Simulation summary

Compound, Symmetry, Case, Functional, Remark, Formation energy E_f [eV]
AgBi₂O₃F, P2₁/m, "point defect V_O× (next to 3 Bi), 28-atom simulation cell, with respect to the elemental phases", SevenNet-0 (machine-learned potential), -, 2.82
Rh₃In₄, R3̄m, "point defect Inᵢ×, 28-atom host supercell, Rh-rich regime", PBEsol, -, 1.62
La₃Ru₂, R3̄c, "point defect V_La×, 30-atom host supercell, La-rich regime", PET-OMAD-S (machine-learned potential), -, 2.03
BaPdP, P6̄m2, "point defect V_Ba×, 24-atom simulation cell, with respect to the elemental phases", rev-vdW-DF2, doubtful: it includes the strain energy of another functional's geometry, 4.38
Sc3PtC, Imma, "neutral Pt-on-Sc antisite (15-fold site), 30-atom cell, from the pure elements", PBEsol, -, -0.08
MgB₂S₄, I4/m, "point defect V_S×, 56-atom simulation cell, with respect to the elemental phases", WC, doubtful: it includes the strain energy of another functional's geometry, 3.50
Ti₃GeO₈, P2, "point defect Ge_Ti× (site 3 of 3), 24-atom simulation cell, with respect to the elemental phases", HSE06, -, 4.87
ScPd₇P₂, I4/mmm, "point defect P_Pd× (11-fold site), 30-atom simulation cell, with respect to the elemental phases", MACE-MPA-0 (machine-learned potential), -, 1.24
SnGe₃O₈, C2/m, "point defect Oᵢ×, 36-atom simulation cell, with respect to the elemental phases", PBEsol, -, 2.93
Mg₂FeCo₃, R3̄m, "point defect Co_Fe×, 24-atom simulation cell, with respect to the elemental phases", r2SCAN, -, -0.15
Y₂Pt₄Al₃Ge, P4̄m2, "point defect Al_Pt× (site 2 of 3), 30-atom simulation cell, with respect to the elemental phases", r2SCAN, -, 1.47
Sc₄C₂F, R3̄m, "point defect V_Sc× (6-fold site), 28-atom simulation cell, with respect to the elemental phases", r2SCAN, -, 2.69
Ti₃ZnN, P6₃/mmc, "point defect V_Ti×, 30-atom simulation cell, with respect to the elemental phases", r2SCAN+D3(BJ)-ATM, -, 3.42
HfV₂WO₁₀, P4, "point defect Vac_O× (next to 1 V), 28-atom simulation cell, with respect to the elemental phases", HSE06, doubtful: it includes the strain energy of another functional's geometry, 2.77
LiAgPb₂Cl₆, R3, "point defect Oᵢ×, 40-atom simulation cell, with respect to the elemental phases", r2SCAN, -, 1.05
Fe₅Co₆Si, Immm, "point defect V_Co× (14-fold site), 24-atom simulation cell, with respect to the elemental phases", HSE06, doubtful: it includes the strain energy of another functional's geometry, 2.38
Nb₂Ni₃Si Laves phase, -, "point defect V_Si×, 36-atom simulation cell, with respect to the elemental phases", MACE-MPA-0 (machine-learned potential), -, 3.67
Ca₂Rh₃AlSi₄, P4̄m2, "point defect Rh_Ca×, 30-atom simulation cell, with respect to the elemental phases", vdW-DF3-opt1, doubtful: it includes the strain energy of another functional's geometry, 2.09
CuGaSn₃O₈, Cm, "point defect V_Sn× (site 1 of 2), 26-atom simulation cell, with respect to the elemental phases", rev-vdW-DF2, doubtful: it includes the strain energy of another functional's geometry, 5.36
Pd₃Bi, Pmma, "point defect V_Pd× (site 2 of 4), 32-atom host supercell, Bi-rich regime", MACE-MPA-0 (machine-learned potential), -, 0.20
Ti₂NbSn, Ama2, "point defect V_Ti× (site 1 of 2), 32-atom simulation cell, with respect to the elemental phases", optB88-vdW, doubtful: it includes the strain energy of another functional's geometry, 1.53
Zr2VCN2, P3m1, "neutral C vacancy, 24-atom cell, from the pure elements", OFR2, doubtful: it includes the strain energy of another functional's geometry, 0.95
Mg2Cr3GaS8, R-3m, "neutral Mg-on-Cr antisite, 28-atom cell, from the pure elements", LDA, not the ground state; doubtful: it includes the strain energy of another functional's geometry, -0.72
Fe₃Co₄NiB₄, Cmm2, "point defect Ni_Co× (next to 4 B, 3 Co, 5 Fe and 3 Ni), 36-atom simulation cell, with respect to the elemental phases", r2SCAN+rVV10, -, 0.08